First-principles data

r²SCAN run on MnFe2Pt2Pd in P4/mmm finished: density ρ = 12.91 g/cm^3, average nearest-neighbor distance = 2.677 Å, unit-cell parameter a = 2.782 Å, lattice parameter c = 11.03 Å, mean Pd-site bond distance (CN = 12) = 2.714 Å
r²SCAN run on Co₂Mn₂Ni₃ in Cmmm (remark: not the ground state) finished: density ρ = 8.240 g/cm^3, average nearest-neighbor distance = 2.402 Å, unit-cell parameter a = 3.757 Å, b = 17.21 Å, lattice parameter c = 2.517 Å, mean Mn-site bond distance (CN = 12) = 2.577 Å
r²SCAN run on Cd₂Hg₂S₃Te in P4mm finished: density ρ = 7.368 g/cm^3, average nearest-neighbor distance = 2.645 Å, unit-cell parameter a = 3.848 Å, lattice parameter c = 12.93 Å, mean Hg-site bond distance (CN = 6) = 2.948 Å
PBEsol run on Ba₂CrO₆U in P4/mmm, P4/mmm order with 67% unlike pairs finished: density ρ = 7.719 g/cm^3, average nearest-neighbor distance = 2.201 Å
PBEsol run on FeO₆Sr₂W in Fm3̄m, spins alternating (001) planes finished: density ρ = 7.167 g/cm^3, average nearest-neighbor distance = 2.100 Å
r²SCAN run on ZnCd3SeTe3 in R3m finished: density ρ = 5.602 g/cm^3, average nearest-neighbor distance = 2.722 Å, unit-cell parameter a = 4.479 Å, lattice parameter c = 44.26 Å, mean Zn-site bond distance (CN = 4) = 2.652 Å
r²SCAN run on AsKN₂ in Fd3̄m finished: density ρ = 3.680 g/cm^3, average nearest-neighbor distance = 2.129 Å, unit-cell parameter a = 8.004 Å, mean As-site bond distance (CN = 4) = 1.733 Å
r²SCAN run on Ti6CdSn in Pmm2 finished: density ρ = 6.024 g/cm^3, average nearest-neighbor distance = 2.830 Å, unit-cell parameter a = 4.783 Å, b = 5.686 Å, lattice parameter c = 5.253 Å, mean Cd-site bond distance (CN = 12) = 2.944 Å